DFT results

compound  symmetry  case  method  remark  surface energy relative to the bulk and H2 molecules [J/m²]
zinc-blende SiGe  F-43m  (110) surface, 9.8 Å film, hydrogen-capped  PBEsol  -  0.260
ordered Sn0.25Ge0.75(11-20) surface  R3m, #160  6.3 Å thick hydrogen-passivated film  PBE+D3  doubtful: it includes the strain energy of another functional's geometry  0.463
hexagonal diamond Si  P63/mmc  (0001) surface, 12.7 Å film, hydrogen-capped  PBE  -  0.105
ordered Sn0.25Si0.25Ge0.5(11-20) surface  R3m, #160  8.4 Å thick hydrogen-passivated film  PET-OMat-S (machine-learned potential)  -  0.154
4H-Ge  P63/mmc  (0001) surface, 13.1 Å film, hydrogen-capped  PET-MAD-S 1.6 (machine-learned potential)  -  0.343
zinc-blende SiC(110) surface  -  10.8 Å thick hydrogen-passivated film  revPBE  doubtful: it includes the strain energy of another functional's geometry  -0.105
α-Sn  Fd-3m  (110) surface, 4.7 Å film, hydrogen-capped  rVV10  doubtful: it includes the strain energy of another functional's geometry  0.616
SnSi2Ge3(100) surface  I-4m2, #119  4.1 Å thick hydrogen-passivated film  PBE  doubtful: it includes the strain energy of another functional's geometry  0.273